DFT results

| Compound | Space group | System | observed | Functional | Remark | Result |
|---|---|---|---|---|---|---|
| Pt7Pd | Fm-3m | (001) plane strained biaxially by +0.75% | - | r2SCAN meta-GGA | - | ρ_calc 19.93 g/cm³; nearest-neighbor distance averaged over all atoms 2.780 angstrom; shortest center-to-vertex distance in the Pt coordination polyhedron 2.780 angstrom; longest Pt bond length in the first coordination shell 2.805 angstrom; strain perpendicular to the (001) plane -1.067 % |
| MgPb2ZnSe4 | I-4 | - | - | DFT (PBEsol) | - | ρ_calc 5.575 g/cm³; nearest-neighbor distance averaged over all atoms 2.592 angstrom; unit-cell edge length a 6.465 angstrom; unit-cell parameter c 11.69 angstrom; mean Se-site bond distance (CN = 4) 2.729 angstrom |
| Ca4Zn2N2AsP | Pm | - | - | HSE06 hybrid DFT | - | ρ_calc 3.643 g/cm³; nearest-neighbor distance averaged over all atoms 2.206 angstrom; unit-cell edge length a 6.691 angstrom; unit-cell parameter b 3.809 angstrom; unit-cell parameter c 7.960 angstrom; conventional unit-cell parameter β 107.3 degrees |
| CdLa2MnO6 | R-3 | - | - | DFT (PBEsol) | - | ρ_calc 7.088 g/cm³; nearest-neighbor distance averaged over all atoms 2.023 angstrom; unit-cell edge length a 5.755 angstrom; unit-cell parameter c 13.26 angstrom; mean Cd-site bond distance (CN = 6) 2.237 angstrom |
| Sr3PbS4 | P4/mmm | - | - | DFT (PBEsol) | - | ρ_calc 4.692 g/cm³; nearest-neighbor distance averaged over all atoms 2.970 angstrom; unit-cell edge length a 4.212 angstrom; unit-cell parameter c 11.94 angstrom; mean Pb-site bond distance (CN = 6) 2.979 angstrom |
| CuPt2NiAl4 | Cmmm | - | - | r2SCAN meta-GGA | - | ρ_calc 9.629 g/cm³; nearest-neighbor distance averaged over all atoms 2.552 angstrom; unit-cell edge length a 6.064 angstrom; unit-cell parameter b 11.74 angstrom; unit-cell parameter c 3.006 angstrom; mean Cu-site bond distance (CN = 14) 2.749 angstrom |
| Ti3Ru4Ge4 | Immm | - | - | r2SCAN meta-GGA | - | ρ_calc 8.178 g/cm³; nearest-neighbor distance averaged over all atoms 2.492 angstrom; unit-cell edge length a 3.797 angstrom; unit-cell parameter b 6.918 angstrom; unit-cell parameter c 12.96 angstrom; average distance from the Ti site to its first coordination shell 2.855 angstrom |
| Nb7Pt | I4/mmm | - | - | r2SCAN meta-GGA | - | ρ_calc 10.01 g/cm³; nearest-neighbor distance averaged over all atoms 2.812 angstrom; unit-cell edge length a 4.619 angstrom; unit-cell parameter c 13.14 angstrom; average distance from the Nb site to its first coordination shell 2.986 angstrom |
| Ag2InAsS4 | Ama2 | - | - | r2SCAN meta-GGA | - | ρ_calc 4.571 g/cm³; nearest-neighbor distance averaged over all atoms 2.407 angstrom; unit-cell edge length a 7.785 angstrom; unit-cell parameter b 8.085 angstrom; unit-cell parameter c 12.32 angstrom |
| Y2P | P4/nmm | - | - | r2SCAN meta-GGA | - | ρ_calc 4.941 g/cm³; nearest-neighbor distance averaged over all atoms 2.910 angstrom; unit-cell edge length a 4.203 angstrom; unit-cell parameter c 7.945 angstrom; mean P-site bond distance (CN = 9) 3.026 angstrom |
| VFeIr2 | Pmmm | - | - | r2SCAN meta-GGA | doubtful | ρ_calc 15.06 g/cm³; nearest-neighbor distance averaged over all atoms 2.636 angstrom; unit-cell edge length a 2.784 angstrom; unit-cell parameter b 3.542 angstrom; unit-cell parameter c 5.493 angstrom; mean V-site bond distance (CN = 12) 2.683 angstrom |
| LiGaCl4 | I-4 | under 0.5 GPa | - | HSE06 hybrid DFT | - | ρ_calc 2.259 g/cm³ |
| Re3Ge | Pm-3n | - | - | DFT (PBEsol) | - | ρ_calc 18.02 g/cm³; nearest-neighbor distance averaged over all atoms 2.513 angstrom; unit-cell edge length a 4.882 angstrom; mean Re-site bond distance (CN = 14) 2.837 angstrom |
| C2H9N4Te4P | Cc | - | - | rVV10 | - | ρ_calc 3.153 g/cm³; nearest-neighbor distance averaged over all atoms 1.371 angstrom; unit-cell edge length a 7.990 angstrom; unit-cell parameter b 7.943 angstrom; unit-cell parameter c 20.93 angstrom; conventional unit-cell parameter β 91.28 degrees |
| Ti3Si | Cmcm | - | - | r2SCAN meta-GGA | - | ρ_calc 4.620 g/cm³; nearest-neighbor distance averaged over all atoms 2.696 angstrom; unit-cell edge length a 5.417 angstrom; unit-cell parameter b 10.17 angstrom; unit-cell parameter c 4.480 angstrom; mean Si-site bond distance (CN = 12) 2.786 angstrom |
| ZnGa2S4 | P-3m1 | - | ZnGa2S4 (phase not stated): density 3.8 g/cm³ (defect chalcopyrite structure uncertain) | HSE06+D3 | - | ρ_calc 3.835 g/cm³; nearest-neighbor distance averaged over all atoms 2.281 angstrom; unit-cell edge length a 3.688 angstrom; unit-cell parameter c 24.49 angstrom; average distance from the Ga site to its first coordination shell 2.423 angstrom |
| URh5Al2 | I4/mmm | - | - | DFT (PBEsol) | - | ρ_calc 11.62 g/cm³; nearest-neighbor distance averaged over all atoms 2.608 angstrom; unit-cell edge length a 4.065 angstrom; unit-cell parameter c 13.95 angstrom; average distance from the Rh site to its first coordination shell 2.784 angstrom |
| Pb2CdSnTe4 | R3m | - | - | HSE06 hybrid DFT | - | ρ_calc 7.458 g/cm³; nearest-neighbor distance averaged over all atoms 3.147 angstrom; unit-cell edge length a 4.508 angstrom; unit-cell parameter c 43.86 angstrom; mean Te-site bond distance (CN = 6) 3.182 angstrom |
| LuCo | R-3m | - | - | r2SCAN meta-GGA | - | ρ_calc 10.31 g/cm³; nearest-neighbor distance averaged over all atoms 2.750 angstrom; unit-cell edge length a 3.323 angstrom; unit-cell parameter c 11.82 angstrom; shortest Co nearest-neighbor distance 2.750 angstrom |
| SmAg2Zn | C2/c | - | - | DFT (PBEsol) | - | ρ_calc 8.742 g/cm³; nearest-neighbor distance averaged over all atoms 2.744 angstrom; unit-cell edge length a 5.418 angstrom; unit-cell parameter b 12.92 angstrom; unit-cell parameter c 5.352 angstrom; conventional unit-cell parameter β 118.9 degrees |
| CrGaBr2F | P4/mmm | antiferromagnetic order between adjacent (100) planes | - | DFT (PBEsol) | - | ρ_calc 4.652 g/cm³; nearest-neighbor distance averaged over all atoms 2.481 angstrom |
| Li2SiSe2S | Cmc21 | - | - | r2SCAN meta-GGA | - | ρ_calc 2.958 g/cm³; nearest-neighbor distance averaged over all atoms 2.313 angstrom; unit-cell edge length a 12.32 angstrom; unit-cell parameter b 7.020 angstrom; unit-cell parameter c 6.021 angstrom; mean Li-site bond distance (CN = 4) 2.552 angstrom |
| WCu3 | Fm-3m | -2.4% biaxial strain in the (001) plane | - | r2SCAN meta-GGA | - | ρ_calc 12.34 g/cm³; nearest-neighbor distance averaged over all atoms 2.542 angstrom; shortest center-to-vertex distance in the Cu coordination polyhedron 2.542 angstrom; longest Cu bond length in the first coordination shell 2.542 angstrom; strain perpendicular to the (001) plane 5.004 % |
| CrRu2MgZn | Pmmn | - | - | DFT (PBEsol) | - | ρ_calc 8.257 g/cm³; nearest-neighbor distance averaged over all atoms 2.561 angstrom; unit-cell edge length a 2.902 angstrom; unit-cell parameter b 16.51 angstrom; unit-cell parameter c 5.773 angstrom; mean Mg-site bond distance (CN = 14) 2.890 angstrom |
| HgTi2C | R-3m | - | - | r2SCAN meta-GGA | - | ρ_calc 8.665 g/cm³; nearest-neighbor distance averaged over all atoms 2.339 angstrom; unit-cell edge length a 3.115 angstrom; unit-cell parameter c 21.09 angstrom; mean Hg-site bond distance (CN = 12) 3.053 angstrom |
| MnAu14Sn | P4/mmm | - | - | r2SCAN meta-GGA | - | ρ_calc 17.12 g/cm³; nearest-neighbor distance averaged over all atoms 2.887 angstrom; mean Au-site bond distance (CN = 12) 2.931 angstrom |
| Sr4ZnO5 | I4/m | - | - | DFT (PBEsol) | - | ρ_calc 5.319 g/cm³; nearest-neighbor distance averaged over all atoms 2.361 angstrom; unit-cell edge length a 7.824 angstrom; unit-cell parameter c 5.058 angstrom; mean Zn-site bond distance (CN = 6) 2.369 angstrom |
| C16H20Te2 | P-1 | - | - | r2SCAN+D3(BJ) | - | ρ_calc 2.017 g/cm³; nearest-neighbor distance averaged over all atoms 1.175 angstrom; unit-cell parameter b 8.814 angstrom; unit-cell parameter c 8.827 angstrom |
| CsHTe | P21/m | - | - | HSE06 hybrid DFT | - | ρ_calc 3.506 g/cm³; nearest-neighbor distance averaged over all atoms 2.267 angstrom; unit-cell edge length a 5.245 angstrom; unit-cell parameter b 6.038 angstrom; unit-cell parameter c 7.993 angstrom; conventional unit-cell parameter β 101.9 degrees |
| body-centered cubic P | - | - | P (molecular P4): density 1.82 g/cm³ | r2SCAN+D3(BJ) | - | ρ_calc 3.694 g/cm³; nearest-neighbor distance averaged over all atoms 2.625 angstrom; unit-cell edge length a 3.031 angstrom; shortest P nearest-neighbor distance 2.625 angstrom |
| Al5PAs4 | R-3m | - | - | r2SCAN meta-GGA | - | ρ_calc 4.359 g/cm³; nearest-neighbor distance averaged over all atoms 2.593 angstrom; unit-cell edge length a 3.676 angstrom; unit-cell parameter c 45.47 angstrom; mean Al-site bond distance (CN = 6) 2.608 angstrom |
| Cr2Pt2AgAu3 | Fmmm | - | - | r2SCAN meta-GGA | - | ρ_calc 15.32 g/cm³; nearest-neighbor distance averaged over all atoms 2.814 angstrom; unit-cell edge length a 7.929 angstrom; unit-cell parameter b 7.987 angstrom; unit-cell parameter c 8.165 angstrom; mean Pt-site bond distance (CN = 12) 2.838 angstrom |